First-principles data

According to r2SCAN, Be3ZnPo4 (R3m) has a formation energy of -0.16 eV/atom.
At the DD-r2SCANH with spin-orbit coupling level, InAl3(BO3)4 (R32) shows a calculated band gap of 6.67 eV.